Calculations on InNiO3 in R3c with PBEsol+DMFT yield a highest long-lived on-site d-electron moment in the paramagnetic (PM) phase of 0.710 μB and a largest instantaneous d-electron local moment of 1.407 μB.